Calculations on a 5-layer stack of WS2 in AbA BaB AcA CaC AcA stacking (stacking order: bottom → top, anions: uppercase) with rev-vdW-DF2 (remark: not checked against measurements) yield an interplanar spacing across the van der Waals gap between layers 1 and 2 from the bottom of 3.056 angstrom, an interplanar spacing across the van der Waals gap between layers 2 and 3 from the bottom of 3.050 angstrom, an interplanar spacing across the van der Waals gap between layers 3 and 4 from the bottom of 3.055 angstrom and an interplanar spacing across the van der Waals gap between layers 4 and 5 from the bottom of 3.056 angstrom.

Calculations on a 5-layer stack of MoS2 in AbA CaC AbA CaC AcA stacking (sites lettered from the bottom, anions in capitals) with optB86b-vdW (remark: not checked against measurements) yield an interplanar spacing across the van der Waals gap between layers 1 and 2 from the bottom of 3.037 angstrom, an interplanar spacing across the van der Waals gap between layers 2 and 3 from the bottom of 3.035 angstrom, an interplanar spacing across the van der Waals gap between layers 3 and 4 from the bottom of 3.035 angstrom and an interplanar spacing across the van der Waals gap between layers 4 and 5 from the bottom of 3.060 angstrom.